Calculated properties

MoWP2Cl2 (space group P-6m2) / LDA / calculated electronic band gap: 0.00 eV
CdO8W2Zn (space group P2, monoclinic), +0.8% uniaxial strain along [100] / r²SCAN / calculated electronic band gap: 3.35 eV
O6PbSc2Sn (space group P4/mmm, tetragonal) / GGA-PBEsol / calculated electronic band gap: 0.00 eV
ordered Hf0.5Zr0.5O2 (space group Pmmn, orthorhombic), +0.8% biaxial strain in the (001) plane / GGA-PBE / calculated electronic band gap: 4.05 eV